Calculated properties

## Sr2AlRhO6 (#225)
r2SCAN results
ε_1 at 633 nm: 2.3
dielectric loss factor ε″ at 633 nm wavelength: 2.9

## MgNi2O4 (#63)
r²SCAN+U results
bulk modulus: 191 GPa

## CeUBr2Cl4 (#6)
r²SCAN+U shifted to the HSE06 gap results
computed onset energy in excess of the band gap E_g: 0.00 eV
E_onset (direct absorption, α = 10/μm): 5.66 eV
direct absorption coefficient at 589 nm: 0.00 per μm
ideal solar cell efficiency for a 0.5 μm thick absorber with direct absorption only: 3.5 %

## SrAgSbSe3 (#11)
r²SCAN+rVV10 results
mean Ag Bader volume: 19.4 Å³
mean Sr Bader volume: 19.6 Å³
mean Sb Bader volume: 21.5 Å³
mean Se Bader volume: 32.1 Å³

## C14H18Cl2N2Pd (P-1)
HSE06 results
computed direct gap E_g^dir: 4.11 eV
computed fundamental gap including spin–orbit effects: 4.07 eV

## BaMgMnTe3 (#63)
r²SCAN+rVV10 results
effective mass of electrons along the crystallographic a axis: 0.39 m0
electron effective mass along b: 0.73 m0
electron effective mass along [001]: 0.77 m0

## MgMn6(PO4)6 (#1)
r²SCAN+U results
largest sphere-integrated spin magnetisation: 4.09 Bohr magnetons

## Mn2RhS4 (#91)
r2SCAN results
separation of the two highest valence bands in the VBM spin channel: 0.00 eV

## WSe4Cl (#2)
r²SCAN+rVV10 results
mean W Bader volume: 13.3 Å³
mean Se Bader volume: 25.8 Å³
mean Cl Bader volume: 28.3 Å³

## RbNaPbSe2 (C2/m)
r²SCAN+rVV10 results
distance between the nearest sodium and selenium atoms: 2.75 Å
distance between the nearest lead and selenium atoms: 2.84 Å
distance between the nearest rubidium and selenium atoms: 3.34 Å

## RuIrZn (#107)
r2SCAN results
N(E_F): 0.68 per eV per atom

## HfPd2Au6 (#12)
r2SCAN results
elastic tensor component C44: 62.7 GPa
elastic tensor component C55: 41.8 GPa
elastic tensor component C66: 47.5 GPa
elastic tensor component C15: 0.1 GPa
elastic tensor component C25: 2.2 GPa
elastic tensor component C35: 4.0 GPa

## K2PaF6 (P-62m)
r2SCAN results
electron effective mass m_n* (density of states): 26 m0
conduction band effective density of states N_c at 300 K: 3.4e+21 cm^-3
splitting between the lowest CB and the next like-spin CB: 0.09 eV
hole density-of-states effective mass: 26 m0
hole effective density of states (Nv) at 300 K: 3.3e+21 cm^-3
separation of the two highest valence bands in the VBM spin channel: 0.13 eV

## CdAl4S7 (#31)
r²SCAN+rVV10 results
number of electrons in occupied 4d states per Cd atom: 10
centre of gravity of the occupied Cd 4d states with respect to the top of the valence band: -7.98 eV
number of electrons in occupied 3p states per Al atom: 1.6
number of electrons in occupied 3p states per S atom: 4.8
centre of gravity of the occupied S 3p states with respect to the top of the valence band: -2.15 eV

## Pb5AuCl12 (#12)
r²SCAN+rVV10 results
number of electrons in occupied 6s states per Pb atom: 2.0
centre of gravity of the occupied Pb 6s states with respect to the top of the valence band: -6.89 eV
number of electrons in occupied 6p states per Pb atom: 1.2
number of electrons in occupied 5d states per Au atom: 9.3
centre of gravity of the occupied Au 5d states with respect to the top of the valence band: -3.28 eV
number of electrons in occupied 3p states per Cl atom: 5.4

## SrLaTiO4 (Aem2)
r²SCAN+U results
EFG tensor eigenvalue V_zz for Sr: -5.84 ×10²¹ V/m²
Sr-site field-gradient asymmetry parameter: 0.53
unsigned quadrupole coupling constant (QCC) of Sr: 43.1 MHz
highest Sr NQR frequency: 7.01 MHz
EFG tensor eigenvalue V_zz for La: -14.9 ×10²¹ V/m²
La-site field-gradient asymmetry parameter: 0.56